## amorphous mixed oxide of indium, gallium and zinc in the atomic proportions 4:2:3, O atom (bonded to 1 In, 2 Ga and 1 Zn; 3.03 Å from the defect) at interstitial H (charge +1; as a hydroxyl; nearest metals Zn at 2.5 Å, Zn at 2.5 Å, In at 2.5 Å, Ga at 2.8 Å and Ga at 2.8 Å)
r2SCAN results
remark: not checked against measurements; a learned potential made the glass; without the cell's charged background, about 0.2 eV higher per unit of positive charge; with the core hole its sign may differ
initial-state ΔBE(O 1s) vs. the O mean in the defect-free film: 0.79 eV
O 1s BE shift (initial state only, same atom, defective minus pristine): 0.06 eV

## O-precovered Ru(0001) (0.25 ML, hcp sites, 2×2), F atom (bonded to N; one of 3 alike) of intact adsorbed NF3, surface coverage 0.99 nm⁻²
PBEsol ΔSCF on r2SCAN+rVV10 geometries results
remark: its lab check passed, but had no case like this; at best metastable, as a reacted form is lower
Fermi-referenced F 1s XPS binding energy calibrated to a single measured peak: 686.14 eV

## Si2H6 on Si-terminated CoSi2(111) with a preadsorbed CH2CHCH2 density of 6.3 × 10¹⁴ cm⁻², surface cell area 1.12 nm²
rev-vdW-DF2 results
remark: this method missed its lab check on clean surfaces; the surface itself rearranges; the search may have missed a lower arrangement of the layer
adsorption energy ΔE_ads (exothermic negative): -0.37 eV
change in adsorbate binding energy from the clean surface (positive = weakened, negative = strengthened): -0.02 eV

## splitting of chemisorbed CH3C(C)CH2 into adsorbed CH3C(C)CH and a hydrogen adatom on Al-terminated RuAl(100)
RPBE//rev-vdW-DF2 results
remark: not checked against measurements
reaction energy at infinite separation of the adsorbed species: 0.38 eV

## a-InGaZnO4 at a low density of 5.53 g/cm³, Ga atom (bonded to 5 O; 3.76 Å from the defect) at an O vacancy holding one H (charge +1; as H on metal; the missing O was bonded to 1 Ga and 3 Zn; nearest metals Ga at 1.9 Å, Zn at 2.1 Å, Zn at 2.7 Å, Zn at 3.3 Å and Zn at 3.4 Å)
LAK on r2SCAN geometries results
remark: such values missed their lab check; a learned potential made the glass
⁷¹Ga NMR quadrupolar coupling parameter C_Q: -11.0 MHz

## GaN with Si3N4 films on its polar faces, N atom (bonded to 3 Si at 1.72 to 1.76 Å; 1.5 Å into the amorphous Si3N4 from the interface at the N face (000-1) of GaN) in a stack
PBEsol ΔSCF on HSE06 geometries results
remark: atoms' shifts narrowly missed their lab check; one small model of the interface; includes this model's interface dipole
ΔBE(N 1s) vs. the GaN interior mean: 0.10 eV
N 1s XPS shift (initial-state part, referenced to the average peak position inside the GaN): -0.67 eV
N 1s binding-energy shift due to final-state effects (reference: average line inside the GaN): 0.77 eV

## clean (111) surface of copper, tetrakis(ethylmethylamido)hafnium adsorbed on a full inhibitor layer of acetylacetone (enol) (bound by Hacac → C5H7O2* + ½ H2; 2.7 per nm²), less one molecule per cell,, 1.48 nm² supercell
r2SCAN+rVV10 results
remark: not checked against measurements
molecular adsorption energy, E(surface + molecule) − E(surface) − E(molecule): -1.17 eV

## freestanding (112)-oriented tetragonal ZrO2 (P42/nmc) thin film with a thickness of 7 cation layers, pristine surface, indexed using lattice parameters 3.6, 3.6 and 5.2 Å
r2SCAN+rVV10 results
remark: not checked against measurements
surface stress along the 5.08 Å cell edge (tensile positive): -2.51 N/m
surface stress σs perpendicular to the 5.08 Å cell vector (negative if compressive): 6.79 N/m
magnitude of the surface shear stress along the 5.08 Å cell edge: 0.49 N/m